## TeAsBr (P21/m, monoclinic)
vdW-DF-cx results
reciprocal of the direction-averaged inverse hole effective mass: 0.898 m_0
isotropic shear modulus μ (Hill approximation): 15.16 GPa
aggregate Young's modulus Y (VRH): 38.87 GPa
energy difference ΔE with respect to the C2/m phase: -5.22 meV atom⁻¹
ν_H: 0.282

## Ta4MnRu (Pmmn, orthorhombic)
PET-OMat-S (machine-learned potential) results
remark: without LO-TO splitting
highest phonon wavenumber at q = 0 (without LO–TO splitting): 244 cm⁻¹